Simulation summary

Q: What does r2SCAN give for TaNb6W5 in Immm?
A: The N_5d(E_F) of Ta in states/(eV·Ta atom) is 1.19, the N_4d(E_F) of Nb in states/(eV·Nb atom) is 0.65 and the N_5d(E_F) of W in states/(eV·W atom) is 0.65.

Task: estimate the HSE06 result for NiS8V4 in P-1.
Answer: calculated smallest direct gap 0.92 eV